According to ωB97M-V//ωB97X-D3(BJ), an intermediate of the gas-phase ligand exchange Ru(C2H5)Cp(CO)2 + Al(CH3)3 → Ru(C2H5)(CH3)(CO)2 + Al(CH3)2Cp (in the singlet state, with the new bonds and those yet to be cleaved) (remark: not checked against measurements) has an enthalpy at 298 K relative to the separated reactants of 49.4 kJ/mol.
At the PBE0-D3(BJ)//ωB97X-D3(BJ) level, the product complex of the gas-phase abstraction Al(CH3CH(CH3)O)(CH3)2 + NH2 → Al(CH3C(CH3)O)(CH3)2 + NH3 (multiplicity = 2) (remark: not checked against measurements) shows an enthalpy at 298 K relative to the separated reactants of -176.2 kJ/mol.
According to r2SCAN-D4//ωB97X-D3(BJ), the reactant complex of the gas-phase protolysis CuI + HN(CH3)2 → Cu(N(CH3)2) + HI (calculated as a singlet) (remark: not checked against measurements) has an enthalpy at 298 K relative to the separated reactants of -177.2 kJ/mol.
According to r2SCAN-D4//ωB97X-D3(BJ), the encounter complex of RhCl(CO)$_{2}$ and SiHCl preceding the gas-phase insertion that yields Rh(SiHCl$_{2}$)(CO)$_{2}$ (calculated as a singlet) (remark: not checked against measurements) has an enthalpy at 298 K relative to the separated reactants of -211.9 kJ/mol.
According to PBE0-D3(BJ)//ωB97X-D3(BJ), the reactant complex of the gas-phase protolysis ZrF4 + CH3CH(CH3)OH → Zr(CH3CH(CH3)O)F3 + HF (singlet) (remark: not checked against measurements) has an enthalpy at 298 K relative to the separated reactants of -82.6 kJ/mol.
According to PW6B95-D3(BJ)//ωB97X-D3(BJ), the reactant complex of the gas-phase ligand exchange Rh(EtCp)(CO)2 + Al(CH3)3 → Rh(CH3)(CO)2 + Al(EtCp)(CH3)2 (calculated as a singlet) (remark: not checked against measurements) has an enthalpy at 298 K relative to the separated reactants of -58.3 kJ/mol.
At the ωB97M-V//ωB97X-D3(BJ) level, the reactant complex of the gas-phase ligand exchange Ru(Me-amd)2(CO)2 + BCl3 → Ru(Me-amd)Cl(CO)2 + BCl2N(C(CH3)(NCH3))(CH3) (singlet; Me-amd: N,N'-dimethylacetamidinate) (remark: not checked against measurements) shows an enthalpy at 298 K relative to the separated reactants of -129.7 kJ/mol.
According to PW6B95-D3(BJ)//ωB97X-D3(BJ), the initial complex formed between SnCl$_{4}$ and CH$_{3}$CH$_{2}$OH in the gas phase before protolytic cleavage to Sn(CH$_{3}$CH$_{2}$O)Cl$_{3}$ and HCl (calculated as a singlet) (remark: not checked against measurements) has an enthalpy at 298 K relative to the separated reactants of -38.3 kJ/mol.
According to PBE0-D3(BJ)//ωB97X-D3(BJ), the reactant complex of the gas-phase oxidative addition Ir(acac)(CO) + GeH4 → IrH(GeH3)(acac)(CO) (singlet; acac: acetylacetonate) (remark: not checked against measurements) has an enthalpy at 298 K relative to the separated reactants of -10.1 kJ/mol.
At the r2SCAN-D4//ωB97X-D3(BJ) level, the reactant complex for gas-phase abstraction from Pt(CH$_{3}$)$_{2}$(CO)$_{2}$ by OH to give Pt(CH$_{2}$)(CH$_{3}$)(CO)$_{2}$ and H$_{2}$O (multiplicity = 2) (remark: not checked against measurements) shows an enthalpy at 298 K relative to the separated reactants of -62.9 kJ/mol.
According to PBE0-D3(BJ)//ωB97X-D3(BJ), the reactant complex of the gas-phase abstraction Rh(EtCp)(cod) + OH → Rh(cyclo[C(CHCH3)CHCHCHCH])(cod) + H2O (doublet; cod: 1,5-cyclooctadiene) (remark: not checked against measurements) has an enthalpy at 298 K relative to the separated reactants of -57.9 kJ/mol.
At the r2SCAN-D4//ωB97X-D3(BJ) level, the encounter complex of H$_{2}$S with Ir(acac)(CO) before the gas-phase oxidative addition forming IrH(acac)(SH)(CO) (singlet; acac: acetylacetonate) (remark: not checked against measurements) shows an enthalpy at 298 K relative to the separated reactants of -186.2 kJ/mol.
At the PW6B95-D3(BJ)//ωB97X-D3(BJ) level, the product complex of the gas-phase protolysis Nb((CH3)3CN)(N(CH3)2)3 + (CH3)3CNH2 → Nb((CH3)3CNH)((CH3)3CN)(N(CH3)2)2 + HN(CH3)2 (singlet) (remark: not checked against measurements) shows an enthalpy at 298 K relative to the separated reactants of -29.9 kJ/mol.
According to PW6B95-D3(BJ)//ωB97X-D3(BJ), the prereaction complex for gas-phase formation of BBr2NHN(CH3)2 and HBr from BBr3 and (CH3)2NNH2 by protonolysis (total electron spin 0) (remark: not checked against measurements) has an enthalpy at 298 K relative to the separated reactants of -135.7 kJ/mol.
According to PW6B95-D3(BJ)//ωB97X-D3(BJ) (ωB97X-V for some structures), the pre-reactive complex for the silylation reaction ReCl$_{5}$ + Si$_{2}$H$_{6}$ → Re(SiH$_{3}$)Cl$_{4}$ + SiH$_{3}$Cl in the gas phase (2S+1 = 3) (remark: not checked against measurements; strong spin-orbit coupling is left out) has an enthalpy at 298 K relative to the separated reactants of -15.9 kJ/mol.
According to ωB97M-V//ωB97X-D3(BJ), the precursor complex for gas-phase protolysis, WOF$_{4}$ + CH$_{3}$C(O)OH → WO(CH$_{3}$C(O)O)F$_{3}$ + HF (calculated as a singlet) (remark: not checked against measurements) has an enthalpy at 298 K relative to the separated reactants of -97.6 kJ/mol.
At the PW6B95-D3(BJ)//ωB97X-D3(BJ) level, the pre-reactive complex of the gas-phase protonolysis reaction MoO$_{2}$I$_{2}$ + CH$_{3}$CH(CH$_{3}$)OH -> MoO$_{2}$(CH$_{3}$CH(CH$_{3}$)O)I + HI (calculated as a singlet) (remark: not checked against measurements) shows an enthalpy at 298 K relative to the separated reactants of -45.8 kJ/mol.
At the PW6B95-D3(BJ)//ωB97X-D3(BJ) level, the reactant complex for gas-phase abstraction from CrO$_{2}$Cl$_{2}$ by CH$_{3}$ to give CrO$_{2}$Cl and CH$_{3}$Cl (multiplicity = 2) (remark: not checked against measurements) shows an enthalpy at 298 K relative to the separated reactants of -0.4 kJ/mol.
According to PBE0-D3(BJ)//ωB97X-D3(BJ), the product complex of InCl$_{3}$ + Al(N(CH$_{3}$)$_{2}$)3 = In(N(CH$_{3}$)$_{2}$)Cl$_{2}$ + Al(N(CH$_{3}$)$_{2}$)2Cl (gas-phase ligand exchange) (calculated as a singlet) (remark: not checked against measurements) has an enthalpy at 298 K relative to the separated reactants of -242.0 kJ/mol.
At the r2SCAN-D4//ωB97X-D3(BJ) level, an intermediate minimum on the potential energy surface for the gas-phase ligand exchange TaH$_{2}$Cl$_{3}$ + BH$_{3}$ → TaH$_{3}$Cl$_{2}$ + BH$_{2}$Cl (in the singlet state, with the new bonds and those yet to be cleaved) (remark: not checked against measurements) shows an enthalpy at 298 K relative to the separated reactants of -90.2 kJ/mol.
At the r2SCAN-D4//ωB97X-D3(BJ) level, the initial complex formed between HfI$_{4}$ and CH$_{3}$CH$_{2}$OH in the gas phase before protolytic cleavage to Hf(CH$_{3}$CH$_{2}$O)I$_{3}$ and HI (calculated as a singlet) (remark: not checked against measurements) shows an enthalpy at 298 K relative to the separated reactants of -73.5 kJ/mol.
At the PBE0-D3(BJ)//ωB97X-D3(BJ) level, the reactant complex of the gas-phase abstraction CuCl + GeH3 → Cu + GeH3Cl (doublet) (remark: not checked against measurements) shows an enthalpy at 298 K relative to the separated reactants of -129.4 kJ/mol.
At the PW6B95-D3(BJ)//ωB97X-D3(BJ) level, the reactant complex of the gas-phase protolysis GeCl2(OH)2 + H2O → GeCl(OH)3 + HCl (singlet) (remark: not checked against measurements) shows an enthalpy at 298 K relative to the separated reactants of -29.5 kJ/mol.